Computed values

Q: What does r2SCAN give for the (10-10) surface of Ti5Ru in P63/mmc (14.1 Å film)?
A: The electron work function is 3.9 eV.